Simulation summary

- rhombohedral Cu3 Ir1 La2 in R-3m, No. 166, (20-25)-oriented surface: r2SCAN (remark: perhaps lowered by a distortion) surface energy σ 0.91 J/m²
- monoclinic Ag8 Au1 Cd3 Ge4 Se4 Te12 in Cm, No. 8, (20-1)-oriented surface: r2SCAN+rVV10 (remark: perhaps lowered by a distortion) surface energy σ 0.47 J/m²
- Nd2TeS2 in P-3m1, (01-13) surface: r2SCAN surface energy σ 0.60 J/m²
- monoclinic Ga3 Hf2 Ni1 in Cm, No. 8, (20-1)-oriented surface, spin-paired calculation: r2SCAN surface energy σ 1.67 J/m²
- monoclinic Co1 Fe3 Ga1 in Cm, No. 8, (112)-oriented surface: r2SCAN surface energy σ 2.11 J/m²
- monoclinic Al1 Mg8 in C2/m, No. 12, (001)-oriented surface: r2SCAN+rVV10 surface energy σ 0.68 J/m²
- cubic Ag1 Pt7 in Fm-3m, No. 225, (111)-oriented surface: r2SCAN surface energy σ 1.59 J/m²
- tetragonal As1 Zr3 in P4_2/n, No. 86, (310)-oriented surface: r2SCAN+rVV10 surface energy σ 2.01 J/m²
- YGa31O48 in P1, (1-11) surface: r2SCAN surface energy σ 1.37 J/m²
- Ti2AgBe2 in P4/mbm, (210) surface: r2SCAN surface energy σ 2.38 J/m²
- Zr8Pd3In in P4/mmm, (110) surface: r2SCAN surface energy σ 1.76 J/m²
- rhombohedral Cs4 Se9 Sn3 Sr1 in R3, No. 146, (11-20)-oriented surface: r2SCAN+rVV10 (remark: may be polar) surface energy σ 0.47 J/m²
- orthorhombic Cu9 In3 La2 in Pnnm, No. 58, (010)-oriented surface: r2SCAN surface energy σ 1.14 J/m²
- famatinite Cu3SbS4 in I-42m, No. 121, (111)-oriented surface: r2SCAN+rVV10 surface energy σ 0.50 J/m²
- tetragonal Al1 Cu3 Se4 in I-42m, No. 121, (110)-oriented surface: r2SCAN surface energy σ 0.49 J/m²
- Y2Zr2O7 in Fd-3m, (331) surface: r2SCAN+rVV10 surface energy σ 1.38 J/m²
- hexagonal Fe3 Mo2 Si1 in P6_3/mmc, No. 194, (11-22)-oriented surface: r2SCAN surface energy σ 2.79 J/m²
- eulytine (bismuth orthosilicate), (110)-oriented surface: r2SCAN surface energy σ 0.85 J/m²
- Zr2CoCuGe2 in Pmc21, (102) surface: r2SCAN+rVV10 surface energy σ 1.95 J/m²
- GeSiS4 in I222, (100) surface: r2SCAN surface energy σ 0.04 J/m²
- orthorhombic Cs1 Nd1 Te3 Zn1 in Cmcm, No. 63, (011)-oriented surface: r2SCAN surface energy σ 0.29 J/m²
- orthorhombic PtGe2 (platinum digermanide) in Pnnm, No. 58, (001)-oriented surface: PBEsol surface energy σ 1.16 J/m²
- tetragonal Sc1 Si2 Zr2 in P4/mbm, No. 127, (101)-oriented surface: r2SCAN surface energy σ 2.06 J/m²
- rhombohedral B36 Sc8 Ti9 Zr1 in R-3m, No. 166, (01-12)-oriented surface: r2SCAN surface energy σ 2.87 J/m²
- monoclinic F1 O3 Te1 Y1 in P2_1/m, No. 11, (001)-oriented surface: r2SCAN surface energy σ 0.63 J/m²
- triclinic Ag1 As8 O32 Sr3 Zr4 in P1, No. 1, (103)-oriented surface: r2SCAN (remark: may be polar) surface energy σ 0.60 J/m²
- Ag2ZnGeSe4 in I-4, (101) surface: r2SCAN+rVV10 (remark: perhaps lowered by a distortion) surface energy σ 0.49 J/m²
- monoclinic Hf2 Ni6 Pt1 in C2/m, No. 12, (13-1)-oriented surface, spin-paired calculation: r2SCAN surface energy σ 2.26 J/m²
- α-thallium, (0001)-oriented surface: r2SCAN+rVV10 surface energy σ 0.51 J/m²; vs expt.: Tl (phase not stated): mean surface energy 0.56 J/m² (553 K)
- monoclinic Cu11 In9 in P2/m, No. 10, (100)-oriented surface: r2SCAN surface energy σ 1.01 J/m²
- tetragonal Ga1 Pt3 in P4/mbm, No. 127, (100)-oriented surface: r2SCAN surface energy σ 1.92 J/m²
- cubic Ge1 Si7 in P-43m, No. 215, (100)-oriented surface: r2SCAN (remark: may be polar) surface energy σ 1.45 J/m²